{"compound": "ordered GaTe0.5S0.5", "space_group": "P63mc", "method": "rVV10", "CBM effective mass [m0]": 0.22}
{"compound": "Mg4Ag5Zn", "space_group": "P4/mmm", "system": "(110) surface, 6.9 Å film", "method": "DFT-r2SCAN", "vacuum work function [eV]": 4.09}
{"compound": "ordered Ba2.5Sr2.5Mg", "space_group": "C2/m", "method": "DFT-r2SCAN", "N(E) within ~0.4 eV of E_F [states/eV per atom]": 1.334}
{"compound": "VTa7C8", "space_group": "P-1", "system": "Si_{C} defect (site 4 of 4), 1 out of 16", "method": "HISS", "N(E) within ~0.4 eV of E_F [states/eV per atom]": 0.243}
{"compound": "AlLaO3", "space_group": "Imma", "system": "Ge_{Al} defect, 25% Ge doping", "method": "r²SCAN+D3(BJ)", "remark": "doubtful", "total magnetic moment per cell [μ_B]": 0.414, "maximum site-projected spin moment [μ_B]": 0.059}
{"compound": "AlNi4Y2Si3", "space_group": "P-4m2", "system": "Al_{Y}^0 defect, 30-atom supercell", "method": "DFT-r2SCAN", "N(E) within ~0.4 eV of E_F [states/eV per atom]": 0.537}
{"compound": "A15 Cr3Rh", "space_group": "Pm-3n", "method": "rev-vdW-DF2", "N(E) within ~0.4 eV of E_F [states/eV per atom]": 1.469}
{"compound": "CuNi3O", "space_group": "Pm-3m", "method": "r²SCAN+rVV10", "N(E) within ~0.4 eV of E_F [states/eV per atom]": 0.994}